compound, method, remark, thermodynamic threshold energy at 0 K [eV]
gas-phase ion-pair formation e⁻ + GeCl3(OtBu) → GeCl2(OtBu)⁺ + Cl⁻ + e⁻, ωB97M-V//ωB97X-D3(BJ), not checked against measurements, 7.98
the gas-phase dissociative electron attachment e⁻ + IrO2H → Ir(O)H + O⁻, B2GP-PLYP-D3(BJ)//ωB97X-D3(BJ), not checked against measurements, 4.88